Computed values

Au2 La8 Pd1 (space group C2/m, no. 12)
functional: r²SCAN
plasma frequency ω$_{p}$: 2.37 eV
root-mean-square Fermi velocity: 2.84 ×10⁵ m/s
λ × ρ$_{0}$: 26.5 ×10⁻¹⁶ Ω m²
min. plasma freq.: 2.09 eV
maximum Drude plasma frequency: 2.50 eV
ρ$_{0λ}$ along the best axis: 24.5 ×10⁻¹⁶ Ω m²

Ca5Au3 (space group I4/mcm)
functional: r²SCAN
plasma frequency ω$_{p}$: 2.92 eV
root-mean-square Fermi velocity: 4.06 ×10⁵ m/s
λ × ρ$_{0}$: 24.8 ×10⁻¹⁶ Ω m²
min. plasma freq.: 2.80 eV
maximum Drude plasma frequency: 2.98 eV
ρ$_{0λ}$ along the best axis: 24.1 ×10⁻¹⁶ Ω m²

In4 La3 (space group Cmcm, no. 63)
functional: r²SCAN
plasma frequency ω$_{p}$: 1.73 eV
root-mean-square Fermi velocity: 2.54 ×10⁵ m/s
λ × ρ$_{0}$: 44.2 ×10⁻¹⁶ Ω m²
min. plasma freq.: 1.36 eV
maximum Drude plasma frequency: 2.29 eV
ρ$_{0λ}$ along the best axis: 26.6 ×10⁻¹⁶ Ω m²

Ca3 Y5 (space group P4/mmm, no. 123)
functional: r²SCAN
plasma frequency ω$_{p}$: 1.39 eV
root-mean-square Fermi velocity: 2.32 ×10⁵ m/s
λ × ρ$_{0}$: 63.2 ×10⁻¹⁶ Ω m²
min. plasma freq.: 0.35 eV
maximum Drude plasma frequency: 1.69 eV
ρ$_{0λ}$ along the best axis: 43.6 ×10⁻¹⁶ Ω m²

CrRu2Zn (space group P4/mmm)
functional: r²SCAN
plasma frequency ω$_{p}$: 4.80 eV
root-mean-square Fermi velocity: 3.80 ×10⁵ m/s
λ × ρ$_{0}$: 9.43 ×10⁻¹⁶ Ω m²
min. plasma freq.: 3.01 eV
maximum Drude plasma frequency: 5.48 eV
ρ$_{0λ}$ along the best axis: 7.36 ×10⁻¹⁶ Ω m²

Bi1 O6 Sn1 Sr2 (space group P2$_{1}$/c, no. 14)
functional: r²SCAN
plasma frequency ω$_{p}$: 2.22 eV
root-mean-square Fermi velocity: 3.77 ×10⁵ m/s
λ × ρ$_{0}$: 39.0 ×10⁻¹⁶ Ω m²
min. plasma freq.: 2.01 eV
maximum Drude plasma frequency: 2.45 eV
ρ$_{0λ}$ along the best axis: 32.2 ×10⁻¹⁶ Ω m²

ScZr3Zn4 (space group P4/mmm)
functional: r²SCAN
plasma frequency ω$_{p}$: 2.54 eV
root-mean-square Fermi velocity: 2.80 ×10⁵ m/s
λ × ρ$_{0}$: 24.5 ×10⁻¹⁶ Ω m²
min. plasma freq.: 2.25 eV
maximum Drude plasma frequency: 2.68 eV
ρ$_{0λ}$ along the best axis: 22.5 ×10⁻¹⁶ Ω m²

Mg5 Zn3 (space group I4/mcm, no. 140)
functional: r²SCAN
plasma frequency ω$_{p}$: 5.81 eV
root-mean-square Fermi velocity: 8.35 ×10⁵ m/s
λ × ρ$_{0}$: 13.0 ×10⁻¹⁶ Ω m²
min. plasma freq.: 5.80 eV
maximum Drude plasma frequency: 5.82 eV
ρ$_{0λ}$ along the best axis: 12.9 ×10⁻¹⁶ Ω m²